Computed values

Formula  Symmetry  Case  Method  Remark  Result
α-cristobalite SiO2 (101) with silanol number α_OH = 4.9 nm⁻² (single silanols)  -  surface O atom (bonded to H and Si, and to Y of the adsorbate; donating an H bond to O; 0.1 Å below the adsorbate-free surface's top heavy atom) beside the adsorbed product of the step O-H* + Y(MeCp)3 → O-Y(MeCp)2* + MeCpH, coverage 0.61 per nm²  r²SCAN on r²SCAN+rVV10 geometries  the product may have lower forms  ground-state partial charge on O from Bader analysis -1.49 e; Bader charge of O with the core hole (hole charge included) -0.91 e
bare monoclinic ZrO2(-111)  -  O atom (bonded to N, and to Zr of the surface) of intact adsorbed N2O, coverage 0.75 per nm²  r²SCAN on r²SCAN+rVV10 geometries  less sure, as electrons probably drifted into a level that the hole pulls down  Bader charge of O with the core hole (hole charge included) -0.26 e; Bader electrons gained by the adsorbate upon core-hole creation (overestimates the charge transfer) 0.17
baddeleyite-type HfO2  -  sulfur-zirconium pair (S_O–Zr_Hf), charge +2, on the O site with 3 Hf at 2.04 to 2.14 Å  r2SCAN meta-GGA  -  Bader charge on a single O atom at 4.8 Å from the defect centre -1.33 e; Bader charge on a single O atom at 4.9 Å from the defect centre -1.33 e
β-Si3N4(0001) slab terminated by 6.0 NH2 and 6.0 NH per square nanometer of surface  -  O atom (in a molecule with no bond to the surface; bonded to H and C; donating an H bond to O) of intact adsorbed 2,2,6,6-tetramethyl-3,5-heptanedione (enol), coverage 0.67 per nm²  r²SCAN on r²SCAN+rVV10 geometries  -  ground-state partial charge on O from Bader analysis -1.24 e; Bader charge of O with the core hole (hole charge included) -0.73 e; Bader electrons gained by the adsorbate upon core-hole creation (overestimates the charge transfer) 0.06
Si(110), with one H on each top Si atom  -  O atom (in CH3O2; bonded to H and C) of reacted HCOOH (turned into CH3O2 (with H from the slab, on Si)), coverage 0.80 per nm²  r²SCAN on r²SCAN+rVV10 geometries  other products may be lower  ground-state partial charge on O from Bader analysis -1.22 e; Bader charge of O with the core hole (hole charge included) -0.72 e; Bader electrons gained by the adsorbate upon core-hole creation (overestimates the charge transfer) 0.14
clean (111) surface of Cu2O  -  O atom (bonded to H and C) of intact adsorbed HCOOH, coverage 0.81 per nm²  r²SCAN on r²SCAN+rVV10 geometries  another termination may be more stable; the surface is metastable, as it has a lower form; partly dissociated, with a bond stretched by over 18%; includes a rearrangement of the slab  ground-state partial charge on O from Bader analysis -1.22 e
tetragonal HfSiO4  I4_1/amd  boron-titanium pair (B_Si–Ti_Hf), charge -1, atom: O with 1 B at 1.52 Å, 1 Ti at 2.00 Å and 1 Hf at 2.15 Å, 1.5 Å from the defect  r2SCAN meta-GGA  -  ground-state q_Bader(O) -1.33 e; Δq_Bader(O) relative to the pristine bulk 0.15 e
clean (110) surface of GaAs  -  O atom (bonded to C) of intact adsorbed CO, coverage 0.74 per nm²  r²SCAN on r²SCAN+rVV10 geometries  less sure, as electrons probably drifted into a level that the hole pulls down  Bader charge of O with the core hole (hole charge included) -0.67 e; Bader electrons gained by the adsorbate upon core-hole creation (overestimates the charge transfer) 0.80
ordered Hf0.5Zr0.5O2  Pc  aluminum-silicon pair (Al_Hf–Si_Hf), polar orthorhombic phase, Hf and Zr in alternate (001) planes, charge -1  r2SCAN meta-GGA  -  q_Bader(O) for one atom at 2.8 Å from the defect center (maximum over the 3 site types there) -1.27 e; Bader charge on a single Zr atom at 3.0 Å from the defect centre 2.66 e; Bader charge on a single O atom at 3.2 Å from the defect centre -1.43 e; Bader charge on a single O atom at 3.4 Å from the defect centre -1.40 e; Bader charge on a single O atom at 3.5 Å from the defect centre -1.29 e; Bader charge on a single Zr atom at 4.3 Å from the defect centre 2.66 e
amorphous InGaZnO4 surface at a coverage of 6.9 OH per nm²  -  surface O atom (bonded to Ga, and to Mo of the adsorbate; 1.3 Å below the adsorbate-free surface's top heavy atom; one of 2 alike) beside the adsorbed product of the step O-H* + O-MoF5* → (O)2MoF4* + HF (earlier: MoF6 binds at O-H and loses F as HF), coverage 0.86 per nm²  r²SCAN on r²SCAN+rVV10 geometries  one small patch, and a learned potential made the glass; the surface is metastable, as it has a lower form; the product may have lower forms  ground-state partial charge on O from Bader analysis -0.92 e
bare (0001)-oriented slab of hexagonal La2O3  -  surface O atom (bonded to 4 La; 0.9 Å below the adsorbate-free surface's top heavy atom) beside reacted HBr (split into Br (on La) and H (on O)), coverage 0.83 per nm²  r²SCAN on r²SCAN+rVV10 geometries  other products may be lower  ground-state partial charge on O from Bader analysis -1.36 e
tetragonal MoSi2  I4/mmm  decohesion at a (001) layer of interstitial oxygen atoms, C11b structure, 2.44 O per nm² or 1 per 4 primitive cells of the plane, neutral cell, cut between atomic planes 1.33 Å apart, with Si outermost on both sides, with O on the relaxed surface after cleaving  r2SCAN meta-GGA  -  O Bader charge -1.53 e; minimum O-Si distance 1.75 Å; vertical position of O with respect to the outermost host atom (positive outward) 1.10 Å